DFT results

Q: What does VASP (LDA) give for 60 nm of Si with 4×10²⁰ cm⁻³ P on 1×10¹⁸ cm⁻³ B, after 0.001 s at 1250 °C with 0.62 times the interstitials?
A: The sheet resistance is 84.0 Ω/sq and the active dopant at the surface is 35.0 10¹⁹ cm⁻³.